crystal & case & theory & result \\
\hline
initially bare Cu(100), then modified (added Cl: 7.9 per nm²) & recoil ejection of Cl from the surface, kick along the outward normal to the Cl atom, which has 4 Cl-Cu bonds to the surface and is outermost, 1.01 nm² cell at 0 K, one trajectory after a recoil of 3.582 eV & r2SCAN molecular dynamics & chlorine height increase Δh at 13.54 fs 0.58 Å; chlorine height increase Δh at 25.32 fs 1.02 Å; chlorine height increase Δh at 42.02 fs 1.55 Å; chlorine height increase Δh at 62.39 fs 2.08 Å; chlorine height increase Δh at 82.54 fs 2.53 Å; chlorine height increase Δh at 109.22 fs 3.04 Å \\
initially bare Al(110), then modified (added Cl: 6.7 per nm²) & recoil ejection of Cl from the surface, kick along the outward normal to the Cl atom, which has 1 Cl-Al bond to the surface and is outermost, 0.90 nm² cell at 0 K, one trajectory after a recoil of 4.793 eV & r2SCAN molecular dynamics & chlorine height increase Δh at 10.3 fs 0.51 Å; chlorine height increase Δh at 22.6 fs 1.04 Å; chlorine height increase Δh at 37.05 fs 1.57 Å; chlorine height increase Δh at 51.19 fs 2.02 Å; chlorine height increase Δh at 71.23 fs 2.55 Å; chlorine height increase Δh at 94.31 fs 3.07 Å \\